DFT results

At the r2SCAN, Reuss's bound at 300 K level, Cu3Si [P63/mmc] shows a Reuss bulk modulus at 300 K by r2SCAN of 151.3 GPa.
At the r²SCAN level, the (10-12) surface of ZrTa4N6 [P6322] shows a work function of 3.34 eV.
At the r2SCAN+U level, LiAgCu2O4 (lithium silver copper oxide) [C2/m] shows a net magnetic moment of 0.00 μB/atom.
At the r2SCAN+D4 level, Mg2Hf2Te4IBr3 [P3m1] shows a volume of 30.6 Å³/atom.
At the r²SCAN level, the (100) facet of sillenite AlBi12O20 shows a surface energy of 0.49 J/m2.
According to Boltzmann equation in r2SCAN, spinel magnesium cobaltite (temperature: 300) has a mean lattice thermal conductivity in r2SCAN at 300 K of 64.2 W/(m K), a lattice thermal conductivity in its worst direction at 300 K by the Boltzmann equation in r2SCAN of 64.18 W/(m K), a ratio of the best direction's lattice thermal conductivity to the worst's at 300 K by the Boltzmann equation in r2SCAN of 1.00, a mean width of the phonons, as a share of their frequency, at 300 K by the Boltzmann equation in r2SCAN of 0.39 % and a share of the lattice thermal conductivity that is tunnelling between modes at 300 K by the Boltzmann equation in r2SCAN of 1.68 %.
At the r2SCAN's bands fitted to HSE06's (with spin-orbit coupling) level, HgTe4 (mercury telluride) [P3121] (temperature: 300, bands: hse06, carriers: electrons, doping: 19) shows a band gap of the bands used, in HSE06 with spin-orbit coupling of 1.07 eV.
According to Boltzmann equation in the hybrid HSE06, CrRh3O6 [R3] (temperature: 300) (remark: without scattering by spins) has a mean lattice thermal conductivity at 300 K by the Boltzmann equation in HSE06 of 64.76 W/(m K), a lattice thermal conductivity in its worst direction at 300 K by the Boltzmann equation in HSE06 of 62.57 W/(m K) and a ratio of the best direction's lattice thermal conductivity to the worst's at 300 K by the Boltzmann equation in HSE06 of 1.10.